Crystal	System	Theory	e²qQ/h for ⁶⁹Ga [MHz]	Spin density integrated over the atom's Voronoi cell [electrons]
α-gallium nitride	B replacing Ga next to a vacancy on the Ga sublattice, charge 0, spin 3/2, about C1 symmetry, nucleus: Ga with 4 N at 1.92 to 1.95 Å, 5.44 Å from the atom with the most spin	DD-PBE0 on HSE06 geometries	10.6	-0.005
β-gallium oxide	Co replacing Ga, charge +1, spin 1/2, on the Ga site with 6 O at a mean 2.00 Å, about Cs symmetry, nucleus: Ga with 4 O at 1.83 to 1.91 Å, 3.4 Å from the atom with the most spin, mean of 2 alike	DD-PBE0 on HSE06 geometries	21.6	0.001